Simulation summary

With r2SCAN, we obtain for Au1 N1 Sr4 (I4$_{1}$/a, tetragonal) an energy of formation of -0.5 eV per atom. With r2SCAN+rVV10, we obtain for C$_{26}$H$_{22}$MnN$_{12}$ (P$\bar{1}$, triclinic) an energy of formation of 0.0 eV per atom. With r2SCAN, we obtain for As7 Co12 La2 (P$\bar{6}$, hexagonal) an energy of formation of -0.4 eV per atom. Calculations on Au1 In1 Ni1 Sc1 (F$\bar{4}$3m, cubic) with r2SCAN yield an energy of formation of -0.5 eV per atom. With r2SCAN, we obtain for ordered CaGa$_{1.5}$Al$_{2.5}$ (Ibam, orthorhombic) an energy of formation of -0.3 eV per atom. Calculations on O8 Rb1 (C2/m, monoclinic) with r2SCAN+rVV10 yield an energy of formation of -0.4 eV per atom. Calculations on Ac2 Mn2 O7 Ra1 (I4/mmm, tetragonal) with r2SCAN+U yield an energy of formation of -3.0 eV per atom. With r2SCAN+rVV10, we obtain for As2 Ca6 Cl3 P1 (C2/m, monoclinic) an energy of formation of -2.0 eV per atom. With r2SCAN, we obtain for Sr2MnCu3As4 (P-4m2) an energy of formation of -0.7 eV per atom. With r2SCAN, we obtain for Co1 Cu1 P2 Zr4 (Pm, monoclinic) an energy of formation of -1.0 eV per atom. With r2SCAN, we obtain for Zr2ON2 (P1) an energy of formation of -2.4 eV per atom. Calculations on ZrMnGa (Amm2) with r2SCAN yield an energy of formation of -0.4 eV per atom.